DFT results

O_i in a melt-quenched a-InGaZnO4 model, dT/dt = -270 K/ps during the quench, at a site where it rests at charge 0 as a peroxide ion, with O bonded to Ga at 1.90 Å, Ga at 2.04 Å, and O bonded to In at 2.31 Å, Zn at 2.31 Å, In at 2.63 Å; r2SCAN meta-GGA (remark: a learned potential made the glass; not checked against measurements, and a related check on crystals missed; a single hole may be bound too weakly; one site in one model); effective two-electron correlation energy (U_eff): -0.27 eV
peroxide state of self-trapped holes (charge +2) in amorphous In-Ga oxide with cation ratio In:Ga = 1:1, localized within a few Å of an O site at the valence band maximum, originally coordinated by three In at 2.04, 2.10 and 2.11 Å; HSE06 (relaxed in HSE06) (remark: a learned potential made the glass; not checked against measurements, and a related check on crystals missed; one site in one model); effective two-electron correlation energy (U_eff): -0.20 eV
Si₂Ge-back-bonded Ge dangling bond near the interface of SiO2 with strain-free Si0.75Ge0.25(001), depth in Si0.75Ge0.25 = 1.4 Å, relative to interface 1; HISS (remark: one site in one model; the same calculation in HSE06 failed its lab check on Si and SiC); effective correlation energy U_eff at charge state 0: 0.81 eV
interstitial H near the interface of SiO2 on 4H-SiC(1-100), 2.0 Å into the 4H-SiC from interface 1, bonded to 1 C + 1 Si at charge +1, bonded to 1 C at charge -1; TASK (remark: one site in one model; the same calculation in HSE06 missed its lab check); effective correlation energy U_eff at charge state 0: -0.57 eV
N on O's site in amorphous In-Ga-Zn oxide (In:Ga:Zn = 3:1:2), mean over sites; DD-PBE0 (remark: a learned potential made the glass; not checked against measurements, and a related check on crystals missed; a single hole may be bound too weakly); effective two-electron correlation energy (U_eff): -0.05 eV
peroxide-type STH defect (q = +2) in a-InGaZnO (In/Ga/Zn = 5/1/3), on atoms within a few Å of an O site at the top of the valence band, originally bonded to Zn at 1.98 Å, Ga at 1.99 Å, Zn at 2.16 Å, In at 2.16 Å; HISS (remark: a learned potential made the glass; not checked against measurements, and a related check on crystals missed; a single hole may be bound too weakly; one site in one model); effective two-electron correlation energy (U_eff): -1.36 eV
substitutional nitrogen impurity (N_O) in amorphous In-Ga-Zn-O of composition In:Ga:Zn = 2:1:1, fourfold O site in the pristine host, with Zn at 1.98 Å and In at 2.07, 2.15 and 2.28 Å; DD-PBE0 (remark: a learned potential made the glass; not checked against measurements, and a related check on crystals missed; a single hole may be bound too weakly; one site in one model); effective two-electron correlation energy (U_eff): -0.94 eV
O interstitial in amorphous In-Zn-O (In:Zn = 1:1), site hosting a peroxide anion at net defect charge 0, cation–O distances 1.96 Å (Zn) and 2.13 Å (In) for one atom, 1.92 Å (Zn) and 2.35 Å (In) for the other; HISS (remark: a learned potential made the glass; not checked against measurements, and a related check on crystals missed; a single hole may be bound too weakly; one site in one model; a lower form of another sort isn't counted); effective two-electron correlation energy (U_eff): -0.48 eV
O interstitial in amorphous In-Ga-Zn-O (In:Ga:Zn = 1:2:1), at a site where it rests at charge 0 as a peroxide ion, with O bonded to Zn at 2.00 Å, Zn at 2.03 Å, Zn at 2.14 Å, and O bonded to Ga at 2.03 Å; DD-PBE0 (remark: a learned potential made the glass; not checked against measurements, and a related check on crystals missed; a single hole may be bound too weakly; one site in one model); effective two-electron correlation energy (U_eff): -1.38 eV
an O vacancy near the interface of amorphous HfO2 on amorphous InGaZn4O7, 2.9 Å into the amorphous InGaZn4O7 from interface 2, at a site bonded to 1 Ga + 3 Zn; TASK (remark: one site in one model; a lower structure may be missing; the same calculation in HSE06 missed its lab check); effective correlation energy U_eff at charge state +1: -0.38 eV
interstitial H near the a-Al2O3/a-In3GaZn2O8 interface, depth of 0.2 Å in amorphous Al2O3 from interface 2, 1 O neighbor(s) in charge state +1, 1 Ga neighbor(s) in charge state -1; TASK (remark: one site in one model; the H stays a proton, with its electrons on the stack's own atoms; the same calculation in HSE06 missed its lab check); effective correlation energy U_eff at charge state 0: -3.14 eV
interstitial H near the interface of amorphous SiO2 on amorphous InGaZnO4 (model 2), 0.4 Å into the amorphous SiO2 from interface 2, bonded to 1 O at charge +1, bonded to 1 Zn at charge -1; TASK (remark: one site in one model; the H stays a proton, with its electrons on the stack's own atoms; its depth differs with its charge; the same calculation in HSE06 missed its lab check); effective correlation energy U_eff at charge state 0: -2.49 eV
interstitial H near the interface of amorphous ZrO2 on amorphous Al2O3, 2.8 Å into the amorphous ZrO2 from interface 1, bonded to 1 O at charge +1, bonded to 2 Zr at charge -1; HISS (remark: one site in one model; the H stays a proton, with its electrons on the stack's own atoms; its depth differs with its charge; the same calculation in HSE06 missed its lab check); effective correlation energy U_eff at charge state 0: -1.63 eV
N dopant at the O site of amorphous Ga-Zn-O with cation ratio Ga:Zn = 1:5, fourfold O site in the pristine host, with Ga at 1.87 Å and Zn at 2.02, 2.03 and 2.12 Å; r2SCAN meta-GGA (remark: a learned potential made the glass; not checked against measurements, and a related check on crystals missed; a single hole may be bound too weakly; one site in one model); effective two-electron correlation energy (U_eff): 0.62 eV
amorphous In-Ga-O (In:Ga = 1:5) containing one interstitial O2 molecule, void-adjacent site whose q = 0 configuration is triplet O2 bound end-on to Ga, O–Ga = 2.34 Å, distal O not metal-bound; HSE06 hybrid DFT (remark: a learned potential made the glass; not checked against measurements, and a related check on crystals missed; one site in one model); effective two-electron correlation energy (U_eff): 0.74 eV
substitutional nitrogen impurity (N_O) in amorphous In-Ga-Zn-O of composition In:Ga:Zn = 2:1:2, O site, first shell in the undefected cell: 2 Zn at 1.93, 1.93 Å + 2 In at 2.16, 2.22 Å; HISS (remark: a learned potential made the glass; not checked against measurements, and a related check on crystals missed; a single hole may be bound too weakly; one site in one model); effective two-electron correlation energy (U_eff): 0.11 eV